Crystal	Space group	System	Theory	Remark	Result
Y$_{2}$RhNiAl	-	slab model of the (100) surface, ≈8-Å-thick layer, indices in the ordered crystal's lattice basis	GGA-PBEsol	-	vacuum work function 3.57 eV
tetragonal ZrAu(110) surface	P4/nmm, #129	t$_{film}$ = 12.4 Å	r²SCAN	-	vacuum work function 4.26 eV
trigonal LaAu$_{2}$AgAl$_{2}$	P$\bar{3}$m1, #164	neutral carbon in an interstitial position, 24-atom host supercell, chemical potentials taken from the elemental phases	r²SCAN	-	E$_{f}$ 1.45 eV
rhombohedral AgCuF$_{6}$	R$\bar{3}$, #148	copper-site cadmium, sublattice concentration 1/4	r²SCAN	-	lattice constant a 5.042 Å; unit-cell parameter c 14.04 Å; average bond length at the dopant site (6 nearest neighbors) 2.161 Å; per-atom volume change ΔV/V$_{0}$ 3.195 %
CuBiO$_{3}$	-	slab model of the (001) surface, thickness ≈ 13 Å, indices referred to the ordered cell, P substituted for the outermost Bi	r²SCAN	-	valence band maximum below the vacuum level 6.90 eV
tetragonal Ir$_{3}$Cu	P4/mmm, #123	-	mBEEF	-	density of electronic states g(E) within roughly 0.4 eV on either side of the Fermi level 0.791 states/eV per atom
YRhPtSi2	I-4m2	neutral O interstitial, 25-atom cell	r²SCAN	-	density of electronic states g(E) within roughly 0.4 eV on either side of the Fermi level 0.472 states/eV per atom
silver indium selenide	-	slab model of the (11$\bar{2}$0) surface, thickness ≈ 9 Å, indices referred to the ordered cell, Te substituted for the outermost Se	GGA-PBEsol	-	electron affinity (EA) 4.59 eV
tetragonal Rh$_{3}$In(100) surface	I4/mmm, #139	t$_{film}$ = 7.9 Å	DFT-LDA	doubtful: it includes the strain energy of another functional's geometry	surface formation energy 2.26 J m-2
tetragonal La$_{2}$Pd$_{2}$Pb	P4/mbm, #127	lead-site aluminum, sublattice concentration 1/6	PET-MAD-S 1.6 (machine-learned potential)	-	substitution energy E$_{sub}$ 0.51 eV
SrMgIrGe2	I-4m2	neutral Ir vacancy, 25-atom cell, from the pure elements	GGA-PBEsol	-	E$_{f}$ 0.96 eV
CaBiO3	R-3	-	PBEsol+D3	-	atomic volume 15.3 Å³/atom